Simulation summary

Crystal, Case, Theory, Remark, Shortest bond from adsorbate Mg to surface Ti [angstrom]
"MgCp2 adsorbed on bare TiN(111), ending in Ti", "coverage 1.08 per nm², intact", rev-vdW-DF2, "partly dissociated, with a bond stretched by over 18%; at best metastable, as a reacted form is lower in r2SCAN+rVV10", 2.71